{"compound": "rhombohedral Ag6TeSe6", "space_group": "R-3m, No. 166", "method": "HSE06 hybrid DFT", "remark": "without LO-TO splitting", "top optical phonon [cm⁻¹]": 202}
{"compound": "trigonal Al3B3As4Sb2", "space_group": "P3m1, No. 156", "system": "-1.5% biaxial strain parallel to (0001)", "method": "GGA-PBEsol", "volume [Å³ per atom]": 19.2}
{"compound": "tetragonal KNa2CuO2", "space_group": "I4/mmm, No. 139", "method": "SevenNet-l3i5 (machine-learned potential)", "energy of formation [eV per atom]": -1.13}
{"compound": "hexagonal TaNiCo", "space_group": "P6_3/mmc, No. 194", "system": "in the TaIrCo lattice", "method": "WC", "net moment [μB per atom]": 0.00}